1. a-InGaZnO<sub>4</sub> (low density, 5.53 g/cc), In atom (bonded to 4 O; 3.29 Å from the defect) at an O vacancy (charge +2; the missing O was bonded to 3 In and 1 Zn; nearest metals In at 2.2 Å, In at 2.4 Å, In at 2.8 Å, In at 3.3 Å and Zn at 3.5 Å): LAK on r²SCAN geometries (remark: such values missed their lab check, which had only other elements; a learned potential made the glass; includes a lasting rearrangement of the glass) ¹¹⁵In quadrupolar coupling constant C_Q 283 MHz
2. regular In-O bonding site near the all-amorphous interface of Al<sub>2</sub>O<sub>3</sub> on InGaZnO<sub>4</sub>, 2.0 Å into the amorphous InGaZnO4 from interface 1, total charge 0, reaction: In-O + H2 → In-H + H-O: RPBE + transition-state theory with a kT/h prefactor (remark: one path at one site in one model; the bonds that change differ from those named; not checked against measurements) lg(k<sub>f</sub>/s⁻¹), ZPE-corrected, at 125 °C 3.6, lg(k<sub>f</sub>/s⁻¹), ZPE-corrected, at 400 °C 7.6, log10(k<sub>rev</sub>/s⁻¹) with zero-point energy correction at 125 °C -0.7, log10(k<sub>rev</sub>/s⁻¹) with zero-point energy correction at 400 °C 5.1
3. amorphous oxide with a metal composition of In:Ga:Zn = 3:1:2, O atom (neighbours Zn at 2.01 Å (which has 4 O), Zn at 2.04 Å (4 O), In at 2.12 Å (5 O), In at 2.26 Å (6 O); H at 2.17 Å; 2.17 Å from the defect) at interstitial H (charge 0; as H on metal; nearest metals Zn at 1.8 Å, In at 2.3 Å, In at 2.8 Å, Zn at 3.0 Å and Ga at 3.1 Å): LAK on r²SCAN geometries (remark: a learned potential made the glass; the structure isn't a minimum in HSE06; this form is never the stable one in HSE06) isotropic ¹⁷O hyperfine constant a<sub>iso</sub> -66.0 MHz, principal value of A(¹⁷O) with the smallest magnitude -36.0 MHz, intermediate-magnitude ¹⁷O A-tensor principal component -37.0 MHz, largest-magnitude ¹⁷O A-tensor principal component -123 MHz
4. C-doped (11-21)[1-100] symmetric tilt GB in hcp Ru, 1 solute atom per 0.84 nm²: DFT-PBEsol (remark: only its sign in r2SCAN was checked against measurements) Rice-Wang strengthening energy per solute atom (positive = strengthening, negative = embrittling), solute left at its as-cleaved site -1.30 eV
5. 3C-SiC in F-43m, Sr on C's site, charge +4: DFT-HSE06 (remark: from a small supercell, whose images affect the defect strongly; rough, as an atom is too loosely held to be harmonic) direction-independent on-site spring constant k of strontium 6.9 eV/Å²
6. polar orthorhombic Hf<sub>0.5</sub>Zr<sub>0.5</sub>O<sub>2</sub> with Ti substituting for 6.25% of the cations, (001) thin film under -2% biaxial strain, one quasirandom Hf<sub>15</sub>Zr<sub>15</sub>Ti<sub>2</sub>O<sub>64</sub> supercell: r²SCAN+rVV10 ECN of Ti 6.3, average bond distance of Ti to its bonded neighbors 2.020 angstrom, ECN of Hf 6.8, average bond distance of Hf to its bonded neighbors 2.115 angstrom, ECN of Zr 6.8, average bond distance of Zr to its bonded neighbors 2.127 angstrom
7. amorphous Ga-Zn oxide (Ga:Zn = 5:1), Ga atom (neighbours O at 1.84, 1.86, 1.86 and 1.87 Å; nearest metal Zn at 2.82 Å; 5.17 Å from the defect) at an O vacancy holding one H (charge 0; as H on metal; the missing O was bonded to 3 Ga; nearest metals Ga at 1.7 Å, Ga at 2.2 Å, Ga at 2.4 Å, Ga at 3.1 Å and Zn at 3.5 Å): DFT-r2SCAN (remark: not checked against measurements; a learned potential made the glass; this method's Ga and In couplings were 30 to 70% too small in two measured radicals; the isotropic part lacks core polarization; this form is never the stable one in HSE06) ⁶⁹Ga Fermi-contact hyperfine constant 124 MHz, principal ⁶⁹Ga hyperfine coupling constant of smallest magnitude 121 MHz, principal value of A(⁶⁹Ga) with the second-largest magnitude 121 MHz, ⁶⁹Ga hyperfine principal value (largest in magnitude) 130 MHz
8. amorphous SiO2 with 4.1 OH per nm², reaction [C4H7O2]* + MoO2Cl2 → Cl* + [C4H7O2]MoO2Cl at a full inhibitor layer of butanoic acid (bound by nPrCOOH + OH* → C4H7O2* + H2O; 3.4 per nm²), 1.45 nm² cell: r²SCAN+rVV10 (remark: one patch of a glass that a learned potential made; the slab has a lower form) Mo–O distance of the forming or breaking bond in the activated complex 2.38 angstrom, Cl–Si distance of the forming or breaking bond in the activated complex 2.31 angstrom, Mo–Cl distance of the forming or breaking bond in the activated complex 2.58 angstrom, O–Si distance of the forming or breaking bond in the activated complex 2.33 angstrom
9. monoclinic HfO<sub>2</sub> in P2<sub>1</sub>/c, Te atom occupying an O lattice site (Te<sub>O</sub>), O site surrounded by 3 Hf atoms averaging 2.08 Å away, m<sub>tot</sub>(q = +3) = 1 μB, m<sub>tot</sub>(q = +2) = 0 μB, q = +3 not in its ground-state configuration: HISS (remark: it has rearranged away from the named sites; one charge is never the lowest (negative U); the host also self-traps holes; such values missed their lab check) emission FWHM at 0 K for hole capture in charge state +2 0.50 eV
10. amorphous oxide with a metal composition of In:Ga:Zn = 2:1:3, In atom (with a share of the trapped electrons; neighbours O at 2.16, 2.23, 2.27, 2.31 and 2.44 Å; nearest metal Zn at 2.71 Å; 1.89 Å from the defect) at an O vacancy (charge 0; the missing O was bonded to 2 In and 1 Zn; nearest metals Zn at 1.7 Å, In at 1.9 Å, In at 2.1 Å, In at 3.3 Å and Zn at 3.5 Å): HSE06 ΔSCF on r²SCAN geometries (remark: not checked against measurements; a learned potential made the glass; it may ionize in a larger cell) E<sub>B</sub>(In 3d) − ⟨E<sub>B</sub>(In 3d, defect-free film)⟩ -0.47 eV
11. ZrO<sub>2</sub> with the monoclinic P21/c structure and dual cation substitution by In (12.5%) and Nb (12.5%), stress-free, Zr<sub>24</sub>In<sub>4</sub>Nb<sub>4</sub>O<sub>64</sub> SQS supercell, one configuration: DFT-r2SCAN mean static relative permittivity at constant strain 21.4, lowest eigenvalue of the clamped static dielectric tensor 17.0, middle principal static relative permittivity at fixed strain 22.7, largest principal low-frequency dielectric constant, clamped (fixed strain) 24.4
12. monoclinic P21/c Hf<sub>0.5</sub>Zr<sub>0.5</sub>O<sub>2</sub> with 6.25% cation-site Sc doping and 1.56% of O sites vacant for charge compensation, ε<sub>xx</sub> = ε<sub>yy</sub> = +3% referred to the polar phase's (111) plane, this phase's own lowest-energy orientation, one SQS realization, Hf<sub>15</sub>Zr<sub>15</sub>Sc<sub>2</sub>O<sub>63</sub>: r²SCAN+rVV10 (remark: not checked against measurements) mean static relative permittivity at constant strain 19.6, static ε^S<sub>33</sub> in the film frame, long axis at ~55° and twofold axis at ~55° to the film normal, normal within the obtuse monoclinic angle 19.5, average high-frequency dielectric constant ε<sub>∞</sub> 4.80, lowest eigenvalue of the clamped static dielectric tensor 16.4, middle principal static relative permittivity at fixed strain 20.2, largest principal low-frequency dielectric constant, clamped (fixed strain) 22.3
13. H<sub>2</sub> adsorbed at the a-Al<sub>2</sub>O<sub>3</sub> surface with an F density of 7.2 per nm², molecular adsorption, coverage 0.90 nm⁻²: r²SCAN+rVV10 (remark: one small patch, and a learned potential made the glass; the surface is metastable, as it has a lower form) adsorbate net charge from Bader analysis 0.01 e, vacuum-level change caused by the adsorbate -0.20 eV
14. amorphous SiO2 on amorphous InGaZnO4 (model 2), Zn atom (bonded to 4 O at 1.87 to 2.27 Å; 0.8 Å into the amorphous InGaZnO4 from the interface) in a stack: DFT-HSE06 (remark: one small model of the interface) zinc partial atomic charge (IAO scheme, ground state) 1.52 e
15. disordered RuO2 layer on Ru(0001), with 3.8 OH per nm² (a model of ruthenium's native oxide), reaction O-H* + Hf(NMe2)4 → O-Hf(NMe2)3* + HNMe2 (Hf(NMe2)4 = tetrakis(dimethylamido)hafnium) at a full inhibitor layer of aniline (bound by aniline + OH* → C6H6N* + H2O; 3.8 per nm²), less one molecule per cell,, 1.57 nm² cell, gas at 10 Pa: transition-state theory on optB88-vdW//r²SCAN+rVV10 (remark: not checked against measurements; from a constrained structure, not a true saddle; its electronic state is in doubt; one patch of a glass that a learned potential made; the top may be a constrained point on the way into the layer; with estimated vibrations) log10 of the rate constant from the adsorbed state in s⁻¹ at 250 °C 3.7
16. Si(001)-(2×1):H surface with SB steps of the rebonded type, bare only at the reaction site, reaction Si3H8(g) → SiH(SiH3)2* + H* (dissociative adsorption) at the two atoms of the upper terrace's last dimer (bare Si and bare Si), surface cell area 4.73 nm²: HSE06-D3(BJ)//r²SCAN+rVV10 with a ωB97M-V cluster correction (remark: r2SCAN+rVV10 missed its lab check on barriers) barrier height referenced to the adsorbed state 0.31 eV, E<sub>TS</sub> relative to separated reactants -0.29 eV, reverse barrier 2.39 eV, energetic span of the reaction path (largest rise from any state to a later one) 0.31 eV
17. HfF<sub>4</sub> (amorphous), reaction Hf* + 4 F* + 3 SiH4(g) → Hf vacancy + HfH3F(g) + 3 SiH3F(g) at a top Hf atom (originally bonded to 6 F), surface unit cell of 1.39 nm²: ωB97M-V//r²SCAN+rVV10 (remark: r2SCAN+rVV10 missed its lab check on which materials etch; one site of one small amorphous model) overall reaction energy per atom removed 6.28 eV
18. pre-reaction complex of the gas-phase oxidative addition Ru(C<sub>6</sub>H<sub>6</sub>) + SiH<sub>2</sub>Cl<sub>2</sub> → Ru(SiH<sub>2</sub>Cl)(C<sub>6</sub>H<sub>6</sub>)Cl, S = 1: ωB97X-V Si–Cl distance (bond broken in the reaction) 2.04 angstrom, Mayer bond index of the Si-Cl bond that the reaction cleaves 1.18, Ru-Si internuclear distance for the bond formed in going from reactants to products 5.66 angstrom, Ru-Si Mayer bond order (bond formed by the reaction) 0.00, Ru-Cl internuclear distance for the bond formed in going from reactants to products 5.23 angstrom, Ru-Cl Mayer bond order (bond formed by the reaction) 0.00
19. the reaction SiH2F2* → SiHF2* + H* on Ir(211): harmonic transition-state theory on optB88-vdW//rev-vdW-DF2 (remark: the same calculation in rev-vdW-DF2 missed its lab check on barriers; it probably has a faster way to split; the saddle is mainly another motion than the bond's breaking) lg(k<sub>fwd</sub>/s⁻¹) at 200 °C 11.6, lg(k<sub>fwd</sub>/s⁻¹) at 300 °C 11.7, lg(k<sub>fwd</sub>/s⁻¹) at 400 °C 11.8, log10 k<sub>b</sub> (s⁻¹ per site, unit coverages) at 300 °C -3.0, reactive sticking coefficient at 300 °C (log10) -0.5
20. beta-Si<sub>3</sub>N<sub>4</sub> in P6<sub>3</sub>/m, B atom occupying a Si lattice site (B<sub>Si</sub>), charge 0, Cs symmetry, local vibrational mode: the highest of 2, in a phonon gap: DFT-r2SCAN (remark: its lab check passed, but had no case like this) harmonic vibrational frequency shift on substituting ¹⁰B for the defect's ¹¹B 7.8 cm^-1
21. cubic Sc<sub>2</sub>O<sub>3</sub> in Ia-3, B atom occupying a Sc lattice site (B<sub>Sc</sub>), substitutional on Wyckoff letter d (multiplicity 24), surrounded by 6 oxygen atoms averaging 2.12 Å away: r²SCAN with HSE06 band edges (remark: a further charge may be stable) lowest stable charge state -2 e
22. amorphous TiO<sub>2</sub> film surface with an areal OH density of 4.1/nm², bis(ethylcyclopentadienyl)ruthenium adsorbed on a full inhibitor layer of bis(dimethylamino)dimethylsilane (bound by SiMe2(NMe2)2 + H* → SiC4H12N* + C2H7N; 2.0 per nm²), less one molecule per cell,, surface cell area 1.46 nm², p = 10 Pa: transition-state theory on rev-vdW-DF2//r²SCAN+rVV10 (remark: not checked against measurements; one patch of a glass that a learned potential made; with estimated vibrations) log₁₀ of the equilibrium fractional surface coverage of the undissociated molecule at 250 °C, reactions excluded -6.5
23. gaseous TaEtCl2⁻, doublet, anion of: dichloro(ethyl)tantalum: ωB97M-V//ωB97X-D3(BJ) (remark: a ground state's spin is unsure) electronic energy difference E(quartet) − E(doublet) 0.08 eV
24. Mo at the Σ5 (210)/[001] symmetric tilt GB in body-centred cubic W, 1 solute atom per 0.90 nm²: RPBE (remark: only its sign in r2SCAN was checked against measurements) Rice-Wang strengthening energy per solute atom (positive = strengthening, negative = embrittling), solute left at its as-cleaved site -0.28 eV
25. gas-phase reaction [ZnMe(OMe)]2 → 2 ZnMe(OMe): a collision-limit estimate on ωB97M(2)//PBE0-D3(BJ) (remark: not checked against measurements) maximum possible log10 k∞ at 200 °C, k∞ in s⁻¹ 0.6, maximum possible log10 k∞ at 300 °C, k∞ in s⁻¹ 3.6, maximum possible log10 k∞ at 400 °C, k∞ in s⁻¹ 5.8
26. S-doped Σ11 (332)[1-10] symmetric tilt grain boundary in bcc Mo, 1 solute atom per 0.93 nm²: RPBE (remark: only its sign in r2SCAN was checked against measurements) Rice-Wang strengthening energy per solute atom (positive = strengthening, negative = embrittling), solute left at its as-cleaved site -2.26 eV
27. amorphous Al2O3 on amorphous In3GaZn2O8, mean line of the regular Ga atoms inside the amorphous In3GaZn2O8 in a stack: PBEsol ΔSCF on HSE06 geometries (remark: one small model of the interface) Ga 2p core-electron binding energy shift (ΔCEBE) from gas-phase GaCl<sub>3</sub> (vacuum-level reference) to the solid (amorphous In<sub>3</sub>GaZn<sub>2</sub>O<sub>8</sub> VBM reference) -9.94 eV
28. ordered Hf<sub>0.5</sub>Zr<sub>0.5</sub>O<sub>2</sub> in P2<sub>1</sub>, Cr atom occupying a Hf lattice site (Cr<sub>Hf</sub>), ordered phase of the alloy: DD-RSH-CAM (remark: this method missed its lab check on levels) emission FWHM at room temperature for hole capture in charge state -2 0.80 eV
29. interstitial H near the interface of pseudomorphic Si0.75Ge0.25 on Si(001), 4.1 Å into the Si0.75Ge0.25 from interface 1, bonded to 1 Ge + 1 Si at charge +1, bonded to 1 Si at charge -1: DFT-r2SCAN (remark: one site in one model; the same calculation in HSE06 missed its lab check) disproportionation energy U_eff for 2 D^q → D^(q+1) + D^(q−1), q = 0 -0.25 eV
30. Mg and Hf co-doped wurtzite GaN (8.33% and 8.33% of cation sites, respectively), (0001) thin film under 0% biaxial strain, one quasirandom Ga<sub>40</sub>Mg<sub>4</sub>Hf<sub>4</sub>N<sub>48</sub> supercell: r²SCAN+rVV10 ECN of N 3.9, average bond distance of N to its bonded neighbors 1.964 angstrom
31. the reaction CH2CHCH2* → CH2CHCH* + H* on Si-terminated CoSi2(111): r²SCAN+rVV10//rev-vdW-DF2 (remark: the same calculation in rev-vdW-DF2 missed its lab check; the barrier may be too low, as DFT didn't follow the whole path) intrinsic activation energy of the surface step, from the adsorbed reactant 1.02 eV
32. isolated neutral Li–Li diatomic system, lowest-lying state found, unrestricted orbitals: scalar-relativistic r²SCAN ⟨S²⟩ at 0.6 Å 2.00, ⟨S²⟩ at 0.7 Å 2.00, ⟨S²⟩ at 0.8 Å 2.00, ⟨S²⟩ at 0.9 Å 2.00, ⟨S²⟩ at 1 Å 2.00, ⟨S²⟩ at 1.1 Å 2.00